Simulation summary

GGA-PBEsol run on V5RhAl2 (space group P-4m2) finished: C33 = 386.4 GPa, C44 = 79.76 GPa, Poisson's ratio (Hill) = 0.282, longitudinal wave speed c_L in a polycrystal = 7.043 km s⁻¹, shear sound speed (polycrystalline) = 3.880 km s⁻¹, Debye temperature from elastic wave velocities = 543.8 K
rev-vdW-DF2 run on GeSiC2 (space group P-6m2), -1% uniaxial strain along [11-20] finished: frequency of the lowest Γ-point optical mode (negative values denote imaginary frequencies) = 41.69 cm^-1